First-principles data

Calculations on the (010) surface of CdCrTe2 in R3m (slab thickness = 4.5 Å) with DFT (PBEsol) yield a mean nearest-neighbor separation of 2.675 angstrom, a slab thickness between the outermost nuclei of 2.528 angstrom and a shortest interatomic distance d_min of 2.618 angstrom.

Calculations on a (010) film of hafnium(IV) oxide (thickness ≈ 8 Å, Ti substituted for the outermost Hf) with DFT (PBEsol) yield a mean nearest-neighbor separation of 1.942 angstrom, a thickness d from the bottommost to the topmost atom of 6.508 angstrom and a distance from a substituted site to the nearest host atom in the film of 1.786 angstrom.

Calculations on the (100) surface of In3GaTe2Se2 in C2 (slab thickness = 4.1 Å) with r2SCAN meta-GGA yield a mean nearest-neighbor separation of 2.662 angstrom, a slab thickness between the outermost nuclei of 3.139 angstrom and a shortest interatomic distance d_min of 2.453 angstrom.

With DFT (PBE), we obtain for the (111) surface of L12 PtNi3 (slab thickness = 6.3 Å) a mean nearest-neighbor separation of 2.541 angstrom, a slab thickness between the outermost nuclei of 4.207 angstrom and a shortest interatomic distance d_min of 2.525 angstrom.